* Ru(0001) slab with an ordered (2×2) overlayer of O adatoms in threefold hcp positions (¼ monolayer), surface Ru atom (bonded to H and 9 Ru; 1.2 Å below the adsorbate-free surface's top heavy atom) beside the adsorbed product of the step NH3 → NH2* + H* (NH3 dissociates at a bond to H), adsorption density 0.99 nm⁻²: r2SCAN+rVV10 (remark: the product may have lower forms) d(Ru–H) 1.89 Å, smallest bonded Ru–Ru distance 2.56 Å, maximum bond distance r_max(Ru–Ru) 2.76 Å